We ran PET-MAD-S 1.6 (machine-learned potential) on Ta2P (I4/mcm) and found that its average volume per atom is 15.3 Å³/atom.